Computed values

intermetallic PdNi4Cu4In3 in P3m1, under 3 GPa by r2SCAN meta-GGA -> volume change -1.910 %
ordered Mg0.5Zn0.5O in P3m1, +3% [11-20] uniaxial strain, lateral dimensions fixed by LDA+U (remark: doubtful) -> orientationally averaged effective hole mass (harmonic average) 0.832 m_0
Ba3In2O5Se in P4/mmm by DFT-LDA -> computed minimum direct band gap 0.260 eV
ordered Hf0.75Ti0.25O2 in Cmmm, in the Hf3ZrO8 lattice by DD-r2SCANH -> computed minimum direct band gap 3.451 eV